Calculated properties

Zn3SiGe2P6 [#5] was studied in mTASK, where its calculated Eg^dir equals 1.391 eV.

SnSi2 [#119] was studied in PBEsol on HSE06 bands + spin-orbit coupling, where its directionally averaged hole mobility at room temperature equals 3855 cm²/Vs, its hole mobility within the (001) plane at room temperature equals 4055 cm²/Vs and its mean μp within the strained plane at room temperature equals 4055 cm²/Vs.